Simulation summary

compound & symmetry & method & heat of formation [eV/atom] \\
\hline
C16H38Cl2CuN6O8 & P-1 & r2SCAN+rVV10 & -0.18 \\
Y3PtAl3Si2 & P-62m & r2SCAN & -0.94 \\